Calculated properties

* Ge3Si2C (space group I-4m2): LDA C33 175.6 GPa, C44 78.13 GPa, Poisson's ratio (Voigt–Reuss–Hill average) 0.227, empirically predicted hardness HV 9.819 GPa, isotropic aggregate VP 6.439 km/s, aggregate shear-wave velocity VS 3.827 km/s
* tetragonal ScBiO2I2 (space group P4mm): HSE06+D3(BJ) C33 43.85 GPa, C44 11.01 GPa, Poisson's ratio (Voigt–Reuss–Hill average) 0.269
* trigonal indium gallium aluminum arsenide InGaAlAs3 (space group P3m1): PBEsol C33 129.9 GPa, C44 30.87 GPa, Poisson's ratio (Voigt–Reuss–Hill average) 0.270, empirically predicted hardness HV 5.294 GPa, isotropic aggregate VP 4.753 km/s, aggregate shear-wave velocity VS 2.667 km/s
* tetragonal TaPt3Zn2 intermetallic (space group P4/mmm): HSE06 C33 264.2 GPa, C44 101.1 GPa, Poisson's ratio (Voigt–Reuss–Hill average) 0.302, isotropic aggregate VP 4.416 km/s, aggregate shear-wave velocity VS 2.354 km/s, Debye temperature (elastic) 318.0 K
* rhombohedral Zr3Te5Se (space group R3): HSE06+D3(BJ) C33 65.57 GPa, C44 27.55 GPa, Poisson's ratio (Voigt–Reuss–Hill average) 0.174
* Sc3Ru2Pt (space group P4/mmm): PBEsol C33 275.6 GPa, C44 55.63 GPa, Drude plasma frequency for light polarized along c 4.898 eV, direction-averaged ρλ 13.96 10⁻¹⁶ Ω m², basal-plane ρλ 13.54 10⁻¹⁶ Ω m², ρ0 × λ (∥ c) 14.89 10⁻¹⁶ Ω m²
* HfScInAl (space group I4/mmm): PBEsol C33 141.2 GPa, C44 76.28 GPa, Poisson's ratio (Voigt–Reuss–Hill average) 0.275, isotropic aggregate VP 4.570 km/s, aggregate shear-wave velocity VS 2.546 km/s, Debye temperature (elastic) 312.1 K
* rhombohedral ordered Mg0.5Cd0.5O (space group R-3m): PBEsol C33 272.4 GPa, C44 59.97 GPa, Poisson's ratio (Voigt–Reuss–Hill average) 0.297, isotropic aggregate VP 6.218 km/s, aggregate shear-wave velocity VS 3.342 km/s, Debye temperature (elastic) 496.6 K
* hexagonal lanthanum indium copper silicide La2InCuSi2 (space group P-6m2): PBEsol C33 97.74 GPa, C44 52.84 GPa, isotropically averaged Drude plasma energy 2.953 eV, ωp (basal plane) 3.427 eV, direction-averaged ρλ 19.51 10⁻¹⁶ Ω m², basal-plane ρλ 14.87 10⁻¹⁶ Ω m²
* tetragonal zirconium niobium gold nitride Zr2NbAuN (space group P4/mmm): PBEsol C33 417.6 GPa, C44 56.06 GPa, Poisson's ratio (Voigt–Reuss–Hill average) 0.318, isotropic aggregate VP 5.478 km/s, aggregate shear-wave velocity VS 2.832 km/s, Debye temperature (elastic) 371.4 K
* trigonal rhodium zinc antimonide Rh3Zn2Sb (space group P-3m1): PBEsol C33 306.4 GPa, C44 38.74 GPa, isotropically averaged Drude plasma energy 4.484 eV, ωp (basal plane) 4.379 eV, Drude plasma frequency for light polarized along c 4.687 eV, direction-averaged ρλ 14.32 10⁻¹⁶ Ω m²
* tetragonal titanium telluride TiTe4 (space group P4/mcc): PBEsol C33 43.55 GPa, C44 17.53 GPa, Poisson's ratio (Voigt–Reuss–Hill average) 0.241, isotropic aggregate VP 3.164 km/s, aggregate shear-wave velocity VS 1.847 km/s, Debye temperature (elastic) 201.7 K
* tetragonal Ca2AgAl7 intermetallic (space group P4mm): PBEsol C33 148.5 GPa, C44 47.67 GPa, Poisson's ratio (Voigt–Reuss–Hill average) 0.239, isotropic aggregate VP 6.284 km/s, aggregate shear-wave velocity VS 3.679 km/s, Debye temperature (elastic) 445.4 K
* tetragonal calcium manganese cobalt phosphide CaMnCoP2 (space group I-4m2): PBEsol C33 105.5 GPa, C44 94.35 GPa, Poisson's ratio (Voigt–Reuss–Hill average) 0.170, isotropic aggregate VP 6.647 km/s, aggregate shear-wave velocity VS 4.192 km/s, Debye temperature (elastic) 569.8 K
* trigonal BaLa intermetallic (space group P-3m1): HSE06 C33 33.19 GPa, C44 4.59 GPa, Poisson's ratio (Voigt–Reuss–Hill average) 0.292, isotropic aggregate VP 2.310 km/s, aggregate shear-wave velocity VS 1.252 km/s, Debye temperature (elastic) 112.8 K
* tetragonal hafnium zirconium nitride Hf4ZrN4 (space group I4/m): PBEsol C33 434.1 GPa, C44 110.6 GPa, Poisson's ratio (Voigt–Reuss–Hill average) 0.271, isotropic aggregate VP 5.753 km/s, aggregate shear-wave velocity VS 3.226 km/s, Debye temperature (elastic) 457.5 K